DFT results

Compound, Symmetry, Case, Functional, Remark, Result
GaS, No. 166, "substitutional vanadium on the sulfur site, 25% V substitution", rVV10, "doubtful: the moment doesn't fit the electron count, so bands are partly filled on this k-mesh", net spin moment of the cell 1.622 μB; largest spin moment on one atom 1.397 μB
Ta6W5Al(001) surface, No. 71, 6.8 Å thin film, HSE06, doubtful: it includes the strain energy of another functional's geometry, surface energy 3.37 J/m²
Y5Au4Al(110) surface, No. 123, 7.5 Å thin film, PET-OMat-S (machine-learned potential), -, surface energy 0.93 J/m²
AlNbO4, No. 15, -, MS2, -, mean electron mass 4.38 electron masses